{"formula": "thermal ALD of Ru on Ru(10-11) from Ru(cymene)(chd), then H2", "case": "doses: 10 Pa for 2 s then 100 Pa for 10 s, with 5 s purges, chd: 1,3-cyclohexadiene, cymene: p-cymene", "xc": "a mean-field microkinetic model on r2SCAN+rVV10//rev-vdW-DF2 (worse than guessing on published processes)", "remark": "this model missed its lab check; the model has no sink for the precursor's carbon, so any that stays limits growth; no growth of Ru, with solid C favoured; that may be false, as this functional puts deposition too far uphill", "net number of Ru atoms deposited per unit area per cycle at 200 °C [atoms/nm²]": 0.00, "net number of Ru atoms deposited per unit area per cycle at 300 °C [atoms/nm²]": 0.0086}